crystal	symmetry	system	theory	result
CdHgSe2	R3m	-	LDA	ΔE relative to Pmn21 -0.98 meV/atom
BiCu₃	Fm3̄m	-	r2SCAN	DOS near EF (about ±0.2 eV) 0.313 states/eV per atom; Fermi velocity averaged over the Fermi surface 7.698 10⁵ m/s
SnSSe	P3̄m1	-	LDA	volume 23.0 A^3/atom
Si₃Ge₅	Cm	+1.5% equibiaxial strain in (001)	r2SCAN	elastic strain energy 4.964 meV/atom; ⟨σ∥⟩ (tension positive) 2.512 GPa